compound & symmetry & system & method & remark & formation energy per atom [eV atom⁻¹] \\
\hline
Rb2IBrF2 & Cmcm & - & SevenNet-l3i5 (machine-learned potential) & - & -1.90 \\
1T-tantalum disulphide & - & 2D form, 1L & PET-OMAD-S (machine-learned potential) & doubtful: it includes the strain energy of another functional's geometry & -1.09 \\
Y2ZrSb3 & I4/mmm & - & MACE-MPA-0 (machine-learned potential) & - & -0.94 \\
Sc₄AsTeSe₃ & Cm & - & GGA-PBEsol & - & -1.50 \\
Na6CdGe2 & C2/m & - & HSE & doubtful: it includes the strain energy of another functional's geometry & -0.10 \\
Cd₂HgTe₃ (cadmium mercury telluride) & Pmn2₁ & - & GGA-PBEsol & - & -0.30 \\
Mg-In compound MgIn₂ & C2/c & - & r²SCAN+D3(BJ) & doubtful: it includes the strain energy of another functional's geometry & -0.10 \\
LaIrSbO & P4/nmm & - & HSE & doubtful: it includes the strain energy of another functional's geometry & -1.88 \\
Mg-Y-Pt compound Mg₄YPt₅ & P4/mmm & - & r²SCAN & - & -0.94 \\
Na2RaSnSe4 & I-42m & - & PET-MAD-S 1.6 (machine-learned potential) & - & -1.28 \\
Cr₂Pd₂C (chromium palladium carbide) & R3̄m & - & MACE-MPA-0 (machine-learned potential) & - & -0.11 \\
Zr₃VN₄ (zirconium vanadium nitride) & Pm3̄m & - & LDA & not the ground state; doubtful: it includes the strain energy of another functional's geometry & -2.10 \\